First-principles data

| Compound | Symmetry | System | Theory | Remark | Result |
|---|---|---|---|---|---|
| Sc3InS | R-3m | Zn substituting for In, 1 in 7 | PET-OMAD-S (machine-learned potential) | - | substitutional energy 1.1 eV |
| Al₂ZnAu₈(0 0 1) surface | P1̄ | 13.2 Å thick film | SOGGA | - | density of states N(E) averaged over approximately E_F ± 0.2 eV 0.302 states/eV per atom |
| NbW4Mo | Amm2 | (010) surface, 9.5 Å film | GGA-PBEsol | doubtful: the cells may differ in a second way, such as a distortion that only some of them made, so their differences needn't come from the stated change | surface energy γ 4.0 J/m2 |
| Al₂RhZr₆ | P6̄2m | silicon-on-aluminum substitution (Si_{Al}), 1 of 6 replaced | SevenNet-l3i5 (machine-learned potential) | - | substitutional energy -1.1 eV |